Computed values

At the LAK level, Hf₂ZrSe₄Te₂ (P3m1) (at a pressure of 1 GPa) shows a density of states within about 0.2 eV of the Fermi level of 0.143 states/eV per atom. According to DFT (r2SCAN), Ti₂MoZn₃ (P4/mmm) (remark: doubtful) has a resistivity from phonons at 300 K (in the basal plane) of 19.06 μΩ cm. According to PET-OMAD-S (machine-learned potential), Ba2MgS3 (Immm) has an energy of formation of -1.76 eV per atom. According to SevenNet-0 (machine-learned potential), HfCu₂Al (P6₃/mmc) has a lowest optical phonon at the zone centre (negative if imaginary) of 67.38 cm⁻¹.